{"formula": "Ag-doped (11-23)[1-100] symmetric tilt grain boundary in hcp Ru", "case": "1.21 solute atoms/nm²", "xc": "DFT-r2SCAN", "remark": "this method missed its lab check", "ΔE_seg of the lowest-energy segregation site vs. the most stable bulk Ru site (negative = favourable) [eV]": -1.25}